Simulation summary

| compound | space group | case | theory | calculated band gap [eV] |
|---|---|---|---|---|
| YPdZnSi2 | I-4m2 | - | LDA | 0.00 |
| Y6P3TeSe2 | C2/m | using the Sc6P3TeSe2 cell parameters | HSE06 | 0.00 |